Simulation summary

Crystal & Space group & Functional & Remark & Energy of mixing from Fe2NiZnN and Co2NiZnN in the P4/mmm structure [meV/atom] \\
\hline
Fe$_{3}$CoNi$_{2}$Zn$_{2}$N$_{2}$ & Fmmm & DFT-PBEsol & doubtful: the cell and its end members may not have kept one structure & 6.056 \\